DFT results

BaSrGa2F10 (Imm2) was studied in PBEsol, where its CBM effective mass equals 0.59 m0.